According to r2SCAN+rVV10, SnPtIrSiSb (P2_1, #4) has a volume of 19.4 Å³/atom.